First-principles data

Crystal & Space group & observed & Method & Remark & E$_f$ [eV atom⁻¹] \\
\hline
K$_2$CdF$_2$Cl$_2$ & P4/mmm, no. 123 & - & r2SCAN+D3(BJ) & - & -2.4 \\
12R-PbI$_2$ & - & PbI2 (P-3m1): formation enthalpy = -175.48 kJ/mol (298 K) & PET-OMat-S (machine-learned potential) & doubtful: it includes the strain energy of another functional's geometry & -0.8 \\
Ti3WIrCu5 & Amm2 & - & r2SCAN meta-GGA & - & -0.1 \\
Hf$_6$C$_5$N & P$\bar{3}$m1, no. 164 & - & DFT (PBEsol) & - & -1.2 \\
Sc$_2$InN$_3$ & I4/mmm, no. 139 & - & DFT-LDA & - & -1.6 \\
CuVTeSe & Pmm2 & - & MACE-MPA-0 (machine-learned potential) & doubtful: it relaxed to a cell whose proportions differ from the given one's by over 8% & -0.2 \\
Pt2CoPdSi8 & R-3m & - & DFT-LDA & doubtful: it includes the strain energy of another functional's geometry & -0.5 \\
NaMoSO & R3m & - & r2SCAN+D3(BJ)-ATM & - & -1.3 \\